Calculated properties

Within r2SCAN meta-GGA, ordered Rb0.5Na2.5Hg in Immm, No. 71 is found to have a mass per unit volume of 3.50 g/cm³, a formation energy with respect to competing phases of 17 meV per atom, an atomization energy per atom of 1.02 eV/atom and a Fermi-level density of states of 0.45 per eV per atom.

Pt7Mn in Fm-3m, No. 225 was studied in r2SCAN meta-GGA, where its mass per unit volume equals 19.44 g/cm³, its formation energy with respect to competing phases equals 0 meV per atom, its atomization energy per atom equals 5.65 eV/atom and its Fermi-level density of states equals 1.15 per eV per atom.

NiTeO3 (nickel tellurite) in Pnma, No. 62 was studied in r2SCAN+U+rVV10, where its mass per unit volume equals 6.74 g/cm³ and its formation energy with respect to competing phases equals 25 meV per atom.

Within r2SCAN+rVV10, GaAgTeSe in I2_12_12_1, No. 24 is found to have a mass per unit volume of 5.85 g/cm³, a formation energy with respect to competing phases of 14 meV per atom and an atomization energy per atom of 3.23 eV/atom.

Within r2SCAN+rVV10, ScYSrTe4 in Pnma, No. 62 is found to have a mass per unit volume of 5.37 g/cm³, a formation energy with respect to competing phases of 1 meV per atom and an atomization energy per atom of 4.63 eV/atom.

Ni3Sc in Pm-3m, No. 221 was studied in r2SCAN meta-GGA, where its mass per unit volume equals 7.41 g/cm³, its formation energy with respect to competing phases equals 38 meV per atom, its atomization energy per atom equals 4.86 eV/atom and its Fermi-level density of states equals 0.72 per eV per atom.

In7Te in Cmmm, No. 65 was studied in vdW-DF-cx, where its mass per unit volume equals 6.88 g/cm³, its formation energy with respect to competing phases equals 69 meV per atom and its Fermi-level density of states equals 0.47 per eV per atom.

Within r2SCAN meta-GGA, FeCo4Ni4 in P-3m1 is found to have a mass per unit volume of 9.03 g/cm³, a formation energy with respect to competing phases of 71 meV per atom, an atomization energy per atom of 4.69 eV/atom and a Fermi-level density of states of 0.92 per eV per atom.

Cs2SiS3 in C2/m, No. 12 was studied in r2SCAN meta-GGA, where its mass per unit volume equals 3.20 g/cm³, its formation energy with respect to competing phases equals -45 meV per atom and its atomization energy per atom equals 3.82 eV/atom.

In3PdNa3O8 in C2/m, No. 12 was studied in r2SCAN meta-GGA, where its mass per unit volume equals 5.59 g/cm³, its formation energy with respect to competing phases equals 70 meV per atom and its atomization energy per atom equals 4.04 eV/atom.

Within GGA-PBEsol, FeSc6As2 in P-62m, No. 189 is found to have a mass per unit volume of 4.62 g/cm³, a formation energy with respect to competing phases of -4 meV per atom and a Fermi-level density of states of 1.17 per eV per atom.

Within r2SCAN meta-GGA, GaV5C2 in Amm2, No. 38 (NM calculation) is found to have a mass per unit volume of 6.23 g/cm³, an atomization energy per atom of 5.65 eV/atom and a Fermi-level density of states of 0.49 per eV per atom.